* Pt₄SrP₆ (space group P2₁/c): DFT-r2SCAN formation energy from the elements -0.81 eV per atom
* LiCs₂Ge₃As (space group R3m): DFT-HSE06 average volume per atom 31.7 Å^3/atom
* RuNi₂Ta (space group Cmcm): DFT-PBEsol ρ_calc 13.05 g/cm³, formation energy with respect to competing phases -9 meV/atom, density of states at the Fermi energy 0.84 per eV per atom
* BeMoO4 (space group Pm-3n): DFT-r2SCAN average volume per atom 23.1 Å^3/atom